Formula  Symmetry  System  Method  Result  experimental value
ordered In0.25Ga0.75N  R3m, no. 160  -  r²SCAN  crystallographic density Dx 6.367 g cm⁻³; mean NN distance 1.960 Å; a 3.263 Å; lattice parameter c 32.24 Å; average distance from the N site to its 4 nearest neighbors 2.006 Å  -
intermetallic TiCu2Al  F-43m, no. 216  -  r²SCAN  crystallographic density Dx 6.231 g cm⁻³; mean NN distance 2.595 Å; a 5.993 Å; average distance from the Al site to its 8 nearest neighbors 2.595 Å  -
intermetallic LaIrGa3  I4mm, no. 107  -  r²SCAN  crystallographic density Dx 9.019 g cm⁻³; mean NN distance 2.619 Å; a 4.341 Å; lattice parameter c 10.56 Å; average distance from the Ir site to its 5 nearest neighbors 2.484 Å  -
Mg4O3S  I-42m, no. 121  at 12 GPa  r²SCAN  crystallographic density Dx 3.152 g cm⁻³; mean NN distance 1.998 Å; average distance from the Mg site to its 3 nearest neighbors 1.955 Å  -
cesium sodium magnesium phosphide (CsNaMg2P2)  P4mm, no. 99  -  GGA-PBEsol  crystallographic density Dx 2.803 g cm⁻³; mean NN distance 2.852 Å; a 4.354 Å; lattice parameter c 8.327 Å; average distance from the Cs site to its 13 nearest neighbors 3.844 Å  -
KLi2SbS4  I-42m, no. 121  -  r²SCAN  crystallographic density Dx 2.619 g cm⁻³; mean NN distance 2.494 Å; a 6.724 Å; lattice parameter c 8.496 Å; average distance from the Sb site to its 4 nearest neighbors 2.343 Å  -
Zr3S2Se3Te  P3m1  -  rVV10  crystallographic density Dx 5.011 g cm⁻³; mean NN distance 2.686 Å; a 3.802 Å; lattice parameter c 18.59 Å; average distance from the Zr site to its 6 nearest neighbors 2.716 Å  -
barium oxide (BaO)  F-43m, no. 216  -  r²SCAN  crystallographic density Dx 4.895 g cm⁻³; mean NN distance 2.566 Å; a 5.925 Å; shortest interatomic distance involving Ba 2.566 Å  BaO (Fm-3m): density 5.992 g/cm³
ZnHg2TeSSe  P2_1, no. 4  -  GGA-PBEsol  crystallographic density Dx 7.242 g cm⁻³; mean NN distance 2.470 Å; a 7.294 Å; lattice parameter b 6.938 Å; lattice parameter c 7.338 Å; lattice angle β of the conventional cell 119.4 °  -
intermetallic SrPdCu4  P-6m2, no. 187  -  r²SCAN  crystallographic density Dx 7.660 g cm⁻³; mean NN distance 2.614 Å; a 5.226 Å; lattice parameter c 4.108 Å; average distance from the Cu site to its first coordination shell 2.569 Å  -
SnSiP2  Cm  -  r2SCAN+D3(BJ)  crystallographic density Dx 3.700 g cm⁻³; mean NN distance 2.324 Å; a 6.410 Å; lattice parameter b 11.10 Å; lattice parameter c 8.182 Å; lattice angle β of the conventional cell 105.1 °  -
full-Heusler NbFe2Al  -  -2% biaxial strain in the (110) plane  HSE  crystallographic density Dx 7.933 g cm⁻³; mean NN distance 2.480 Å; shortest Nb nearest-neighbour distance 2.482 Å; longest Nb–neighbour distance in the first coordination sphere 2.531 Å; ε⊥ (normal to the (110) plane) 1.048 %  -